Computed values

## hexagonal Nb2CSi(11-20) in P6_3/mmc, 6.4 Å slab
HSE06 results
electronic density of states near the Fermi level (within about 0.2 eV): 0.363 states/eV per atom

## tetragonal PdNb2Zr2 in I4/mmm, neutral Pd vacancy (V_{Pd}), 25 atoms per supercell
HSE06 results
electronic density of states near the Fermi level (within about 0.4 eV): 0.747 states/eV per atom

## rhombohedral Ag3K3SbAs in R3m
rev-vdW-DF2 results
remark: doubtful: it includes the strain energy of another functional's geometry
ΔH_mix relative to K3Ag3Sb2 (R-3m) and K3Ag3As2 (R-3m): 4.081 meV per atom

## tetragonal Al2La3Mg in P4/mmm, Ni-for-Al substitution (Ni_{Al}), 1 in every 8 substituted
MACE-MPA-0 (machine-learned potential) results
substitution energy E_sub: 0.44 eV

## YIr2GaSi in P4/nmm, (100) surface, 6.1 Å film
PBEsol results
specific surface energy: 1.84 J m⁻²

## cubic FeCa3O4 in Pm-3m
EV93 results
electronic density of states near the Fermi level (within about 0.4 eV): 0.413 states/eV per atom
spin polarization P close to the Fermi level: -99.90 %
highest spin moment of any atom: 3.600 μ_B

## wurtzite-derived zinc titanium nitride(010), 6.5 Å slab
LDA results
theoretical direct gap Eg,dir: 2.005 eV

## trigonal Al3CuPd2 in P-3m1, neutral Pd on the Cu site (Pd_{Cu}), supercell size: 36 atoms, reference: pure elements
PBEsol results
remark: doubtful
defect formation enthalpy ΔHf: -1.39 eV

## MgPt5Zn4 in P4/mmm
LDA results
remark: doubtful: it includes the strain energy of another functional's geometry
E_f: -0.62 eV per atom

## Heusler AlCo2Nb, Bi-for-Co substitution (Bi_{Co}), 1 in every 16 substituted
SevenNet-0 (machine-learned potential) results
substitution energy E_sub: 3.01 eV

## monoclinic SnVZrSe6 in Cm, two-dimensional crystal, layer number N = 1
LDA results
magnetic moment: 0.11 Bohr magnetons per atom

## tetragonal NiRb2Cl5(100) in I4mm, 17.6 Å slab
HISS results
magnetic moment: 0.12 Bohr magnetons per atom